Calculated properties

r2SCAN meta-GGA predicts that the (11-20) surface of Mg2CdZnO4 (P3m1) (6.7 Å film) has a surface energy per unit area of 1.15 J m⁻².